Calculated properties

Formula; Method; Remark; Static dielectric constant
glassy (SnO2)0.54(ZnO)0.23(ZrO2)0.14(WO3)0.09; r²SCAN; a learned potential made the glass; 15.134